Computed values

amorphous HfO2 film surface with an areal OH density of 6.7/nm², reaction O-H* + Mo(NtBu)2(NMe2)2 → O-Mo(NtBu)2(NMe2)* + HNMe2 (Mo(NtBu)2(NMe2)2 = bis(tert-butylimido)bis(dimethylamido)molybdenum), lateral cell area: 2.39 nm²
functional: r2SCAN+rVV10
remark: not checked against measurements; one patch of a glass that a learned potential made
final-state energy with products adsorbed, relative to reactants at infinite separation: -2.34 eV
energy of the separated products relative to the separated reactants: -1.35 eV
by-product desorption energy: 0.99 eV